Within r²SCAN, tetragonal AlZnCaSbO6 (No. 86) is found to have a net magnetization of 0.0 μB per atom. Within r2SCAN+rVV10, trigonal CuCaOI2 (No. 164) is found to have a net magnetization of 0.0 μB per atom.